Within rev-vdW-DF2, Rb2KAt3 (space group P-3m1) is found to have a directionally averaged hole effective mass (harmonic mean) of 0.904 m_0.
The neutral aluminum vacancy (site 4 of 5) in InAl5N5As (space group P3m1) (36-atom cell, from the pure elements) was studied in PET-OMat-S (machine-learned potential), where its formation enthalpy equals 3.80 eV.
Within SOGGA11, the neutral copper vacancy (site 1 of 5) in NiCu15 (space group P-6m2) (48-atom cell, Cu-rich) (remark: doubtful: it includes the strain energy of another functional's geometry) is found to have a formation enthalpy of 0.42 eV.
Within HSE, the (110) facet of Li2CaI4 (space group C2/m) (13.0 Å film) is found to have an IP of 7.17 eV.